Computed values

Compound  System  Functional  Remark  net growth per cycle (GPC) of Pt at 200 °C [atoms/nm²]
thermal ALD of Pt on Pt(111) from Pt(CH3)2(cod), then CH3CH2I, then H2  doses: 10 Pa for 2 s then 100 Pa for 10 s then 100 Pa for 10 s, with 5 s purges, cod: 1,5-cyclooctadiene  a mean-field microkinetic model on rev-vdW-DF2 (worse than guessing on published processes)  this model missed its lab check; the precursor already loosens a ligand as it lands; the model has no sink for the precursor's carbon, so any that stays limits growth; no growth of Pt, with solid C favoured; that may be false, as this functional puts deposition too far uphill  0.00